Computed values

compound & space group & case & method & result \\
\hline
RhAl$_3$ & No. 187 & (11-20) surface, 8.7 Å thick & DFT-PBEsol & average distance from each atom to its closest neighbor 2.529 Å; slab thickness between the outermost nuclei 7.252 Å; shortest interatomic distance d$_{min}$ 2.416 Å \\
ordered PtGe$_{0.5}$Si$_{0.5}$ & No. 31 & (100) surface, 5.4 Å thick & DFT-PBEsol & average distance from each atom to its closest neighbor 2.404 Å; slab thickness between the outermost nuclei 3.811 Å; shortest interatomic distance d$_{min}$ 2.362 Å \\
Au$_4$Al & No. 166 & (10-11) surface, 5.1 Å thick & DFT-PBEsol & average distance from each atom to its closest neighbor 2.606 Å; slab thickness between the outermost nuclei 4.546 Å; shortest interatomic distance d$_{min}$ 2.504 Å \\
orthorhombic dicalcium stannide & - & (001) surface, 14.4 Å thick & DFT-PBE & average distance from each atom to its closest neighbor 3.213 Å; slab thickness between the outermost nuclei 13.41 Å; shortest interatomic distance d$_{min}$ 3.098 Å \\
rhombohedral Sb2Te3 & R-3m & sheet, 3 layers & r2SCAN+D3(BJ) & average distance from each atom to its closest neighbor 3.029 Å; geometric thickness (center to center of the outermost atoms) 28.06 Å; mean layer spacing 10.35 Å \\
FeMoAs2 & Pmn21 & (100) surface, 8.4 Å film & DFT-PBE & average distance from each atom to its closest neighbor 2.410 Å; slab thickness between the outermost nuclei 6.942 Å; shortest interatomic distance d$_{min}$ 2.317 Å \\
BCT-zinc(II) oxide & - & (100) surface, 11.0 Å thick & DFT-r2SCAN & average distance from each atom to its closest neighbor 1.900 Å; slab thickness between the outermost nuclei 8.818 Å; shortest interatomic distance d$_{min}$ 1.844 Å \\
Ca$_2$F$_3$Cl & No. 160 & (11-20) surface, 7.8 Å thick & DFT-PBE & average distance from each atom to its closest neighbor 2.300 Å; slab thickness between the outermost nuclei 6.632 Å; shortest interatomic distance d$_{min}$ 2.143 Å \\
MgSb$_2$ & No. 11 & (010) surface, 4.0 Å thick & DFT-PBEsol & average distance from each atom to its closest neighbor 2.785 Å; slab thickness between the outermost nuclei 1.956 Å; shortest interatomic distance d$_{min}$ 2.754 Å \\
FeB-type hafnium monosilicide & - & (100) surface, 3.4 Å thick & DFT-PBEsol & average distance from each atom to its closest neighbor 2.525 Å; slab thickness between the outermost nuclei 1.925 Å; shortest interatomic distance d$_{min}$ 2.459 Å \\
CoNiGeSi & Pmc21 & (010) surface, 5.9 Å film & DFT-PBE & average distance from each atom to its closest neighbor 2.268 Å; slab thickness between the outermost nuclei 4.545 Å; shortest interatomic distance d$_{min}$ 2.232 Å \\
PbBrI & No. 160 & 2D sheet, 2 layers thick & rev-vdW-DF2 & average distance from each atom to its closest neighbor 3.127 Å; geometric thickness (center to center of the outermost atoms) 10.34 Å; mean layer spacing 6.739 Å \\
ordered W$_{0.5}$Mo$_{1.5}$N & No. 44 & (100) surface, 8.4 Å thick & DFT-PBE & average distance from each atom to its closest neighbor 2.079 Å; slab thickness between the outermost nuclei 6.656 Å; shortest interatomic distance d$_{min}$ 1.985 Å \\
HfSi2 & - & (110) film, about 11 Å thick, with Nb for the outermost Hf & DFT-PBE & average distance from each atom to its closest neighbor 2.525 Å; geometric thickness (center to center of the outermost atoms) 9.267 Å; separation between a replacement atom and the closest atom in the rest of the thin film 2.533 Å \\
6H-zinc sulphide & - & (10-10) surface, 7.7 Å thick & DFT-PBEsol & average distance from each atom to its closest neighbor 2.212 Å; slab thickness between the outermost nuclei 7.092 Å; shortest interatomic distance d$_{min}$ 2.079 Å \\
YSc$_2$InN$_4$ & No. 119 & (100) surface, 9.2 Å thick & DFT-PBEsol & average distance from each atom to its closest neighbor 2.208 Å; slab thickness between the outermost nuclei 7.139 Å; shortest interatomic distance d$_{min}$ 2.135 Å \\
Sn$_2$Sb$_2$Te$_5$ & No. 8 & (010) surface, 6.2 Å thick & DFT-PBEsol & average distance from each atom to its closest neighbor 2.842 Å; slab thickness between the outermost nuclei 3.856 Å; shortest interatomic distance d$_{min}$ 2.755 Å \\
IrO2 & P42/mnm & (100) surface, 4.5 Å film & DFT-PBEsol & average distance from each atom to its closest neighbor 1.944 Å; slab thickness between the outermost nuclei 4.038 Å; shortest interatomic distance d$_{min}$ 1.942 Å \\
ThCo2As2 & - & (100) film, about 8 Å thick (on the ordered crystal's own axes), with Ru for the outermost Co & DFT-PBEsol & average distance from each atom to its closest neighbor 2.435 Å; geometric thickness (center to center of the outermost atoms) 6.823 Å; separation between a replacement atom and the closest atom in the rest of the thin film 2.428 Å \\
Sc2V & P-6m2 & (11-20) surface, 7.0 Å film & DFT-PBEsol & average distance from each atom to its closest neighbor 2.761 Å; slab thickness between the outermost nuclei 4.794 Å; shortest interatomic distance d$_{min}$ 2.611 Å \\
RuCuAl2 & P4/mmm & (110) surface, 6.5 Å film & DFT-PBE & average distance from each atom to its closest neighbor 2.578 Å; slab thickness between the outermost nuclei 4.394 Å; shortest interatomic distance d$_{min}$ 2.539 Å \\
VTiSi$_2$ & No. 65 & (010) surface, 6.3 Å thick & DFT-PBEsol & average distance from each atom to its closest neighbor 2.511 Å; slab thickness between the outermost nuclei 4.258 Å; shortest interatomic distance d$_{min}$ 2.488 Å \\
Ni$_2$AlSb & No. 25 & (110) surface, 9.6 Å thick & DFT-PBE & average distance from each atom to its closest neighbor 2.437 Å; slab thickness between the outermost nuclei 7.826 Å; shortest interatomic distance d$_{min}$ 2.354 Å \\
rhombohedral germanium monoselenide & - & 2D sheet, 5 layers thick & rev-vdW-DF2 & average distance from each atom to its closest neighbor 2.608 Å; geometric thickness (center to center of the outermost atoms) 16.14 Å; mean layer spacing 3.690 Å \\